Computed values

Task: estimate the rev-vdW-DF2 result for CF₂O* on Ru(0001) (remark: this method missed its lab check; some starts fell apart, so it may be short-lived).
Answer: adsorption energy E_ads (negative = bound) -0.88 eV and formation energy (gas-phase reference states: H₂O, CH₄, HF, H₂) 1.88 eV

Q: What does HSE06-D3//r²SCAN+rVV10 give for (3-aminopropyl)triethoxysilane adsorbed on Si0.5Ge0.5(100)-(2×1), with one H on each dimer atom (non-dissociative adsorption, θ = 0.41 nm⁻²) (remark: not checked against measurements; one random arrangement of the alloy)?
A: The adsorption energy (negative if bound) is -0.76 eV.

Q: What does r²SCAN+rVV10 give for NEt3 adsorbed on Mo(110), with half a layer of O in threefold hollows (2×1) (coverage 0.89 per nm², intact) (remark: not checked against measurements)?
A: The adsorption energy (negative if bound) is -0.97 eV.

Task: estimate the HSE06-D3//r²SCAN+rVV10 result for MeSH adsorbed on amorphous SiO2 with 4.1 Si-CH3 per nm² (non-dissociative adsorption, θ = 0.69 nm⁻²) (remark: not checked against measurements; one small patch, and a learned potential made the glass).
Answer: adsorption energy (negative if bound) -0.55 eV